Computed values

Compound, Case, Theory, Remark, Arrhenius activation energy referenced to the adsorbed state at 250 °C [eV], "log10 k_fwd (k_fwd in s⁻¹, adsorbed reactant) at 250 °C", log10 of the rate constant of the reverse reaction in s⁻¹ at 250 °C, log10 of the reactive sticking probability at 250 °C
OH-terminated amorphous SiO₂ (4.1 OH nm⁻²), "reaction [C2H3O2]* + Mo(CO)6 → [C2H3O2]Mo(CO)5* + CO at a full inhibitor layer of acetic acid (bound by AcOH + OH* → C2H3O2* + H2O; 3.4 per nm²), 1.45 nm² periodic slab, gas held at 10 Pa", transition-state theory on optB88-vdW//r2SCAN+rVV10, "not checked against measurements; from a constrained structure, not a true saddle; one patch of a glass that a learned potential made; the slab has a lower form; with estimated vibrations", 1.39, -0.9, 6.4, -10.2